Computed values

## gas-phase reaction HfCl3(OtBu) → HfCl3(OH) + Me2C=CH2
ωB97M(2)//PBE0-D3(BJ) results
remark: not checked against measurements
ΔH‡ (298 K), one step: 205.9 kJ mol⁻¹

## gas-phase reaction InMe2(dmp) + NH3 → InMe(NH2)(dmp) + CH4, dmp: 3-dimethylaminopropyl
r2SCAN-D4//PBE0-D3(BJ) results
remark: not checked against measurements; the barrier from the reactants' complex may be much higher
enthalpy of activation, ΔH‡, at T = 298 K for a single step, with separated reactants as the zero of enthalpy: 78.5 kJ mol⁻¹